DFT results

Formula, Symmetry, Case, Method, Remark, Result
NaBaRhH6, F-43m, -, DFT-r2SCAN, -, magnetic moment per atom 0.00 μB/atom
ScFeSi, Pnma, -, DFT-PBEsol, -, magnetic moment per atom 0.00 μB/atom
HfZrO4, Cmmm, -, HSEsol, -, enthalpy of formation -3.65 eV per atom
La4Mg3O9, Cc, (101) surface, DFT-r2SCAN, -, γ_surf 0.86 J/m^2
Sr16MnCr7Sb8O48, I4/m, -, r2SCAN+U, -, cell volume per atom 12.3 Å³ per atom
Zr2CO, R-3m, -, DFT-r2SCAN, -, magnetic moment per atom 0.00 μB/atom
Mn5Sn7, I4mm, -, DFT-r2SCAN, -, bulk modulus B 54 GPa
Ti3BeP2, Pnma, -, DFT-r2SCAN, -, magnetic moment per atom 0.00 μB/atom
BiScO4, P2/c, -, "r2SCAN, under hydrostatic pressure", -, bulk modulus K under hydrostatic loading 150 GPa
Ni4Pt4Ga, I4/mmm, (101) slab, DFT-r2SCAN, -, work function 4.68 eV
ZnBeS2, R3m, -, DFT-r2SCAN, -, cell volume per atom 17.0 Å³ per atom
Zn8Ta7SbO28, Cm, -, r2SCANh, -, cell volume per atom 13.4 Å³ per atom
MnNi2, Immm, -, DFT-r2SCAN, -, shear modulus 82 GPa; Young's modulus of elasticity 211 GPa
Ni6Al2B, Fm-3m, -, r2SCAN+rVV10, -, shear modulus 68 GPa; Young's modulus of elasticity 183 GPa
CuIn2AsS2, I-4m2, silver at an interstitial site, "the study of a defect (r2SCAN, against HSE06's band edges)", -, "formation energy of the defect with the Fermi level at mid-gap, under growth conditions that favour it 1.13 eV; ΔEf of the interstitial (EF at mid-gap, μ of the pure element) 1.13 eV"
LaPt2B, P6_222, (11-22) slab, DFT-r2SCAN, -, γ_surf 1.40 J/m^2
Sr5Ga2As6, Pbam, -, DFT-r2SCAN, -, magnetic moment per atom 0.00 μB/atom
LaGaTeO6, P-31c, -, r2SCAN+rVV10, -, bulk modulus B 149 GPa
Hg2Ni2OF6, Fd-3m, -, r2SCAN+rVV10, -, enthalpy of formation -1.83 eV per atom
Zr2Pd, I4/mcm, (310) surface, r2SCAN+rVV10, -, work function 3.82 eV
Fe5Co4Ge, C2/m, neutral cobalt vacancy defect, DFT-r2SCAN, -, vacancy-induced change in total magnetic moment -1.74 μ_B
MnSn, P6/mmm, -, DFT-r2SCAN, -, magnetic moment per atom 0.00 μB/atom
CaCu2V2O8, P2_1/c, neutral oxygen vacancy defect, r2SCAN+U, -, vacancy-induced change in total magnetic moment 0.38 μ_B
CuPd5S8, F-43m, -, DFT-r2SCAN, -, enthalpy of formation -0.32 eV per atom
Hf3GeN2, P6_3/mmc, -, DFT-r2SCAN, -, density 12.68 g/cm3; E_compound − E_competing phases 96 meV/atom; E_coh 6.89 eV per atom; total DOS at the Fermi energy 0.28 per eV per atom
D019 Fe3Sn, -, "(0001) slab, slab: large", RPBE, -, ΔE_ads(COOH) at the RPBE level -0.54 eV; ΔE_ads(HCOO) at the RPBE level -1.14 eV; E_ads(COOH) − E_ads(HCOO) (RPBE) 0.60 eV
Nb5Si3, I4/mcm, -, DFT-r2SCAN, -, minimum site-exchange energy of two unlike atoms 3.67 eV
LiY2Si2, P4/mbm, (310) slab, DFT-r2SCAN, -, work function 3.51 eV
ZrTi5N6, C2/m, (131) slab, "BEEF-vdW, on RPBE's structures", -, E_ads(O) from BEEF-vdW -0.90 eV
TlCu4S3, P4/mmm, -, DFT-PBEsol, -, density 6.87 g/cm3; total DOS at the Fermi energy 0.44 per eV per atom
Ag26CuF27, Fm-3m, -, DFT-r2SCAN, the magnetic order is undecided, maximum on-site magnetic moment 0.68 μ_B; saturation magnetization 0.01 T; modulus of the electron spin polarization P(EF) 85 %
PtGeS, Pca2_1, "neutral platinum vacancy defect, Pt-rich regime", DFT-r2SCAN, -, E_f 4.09 eV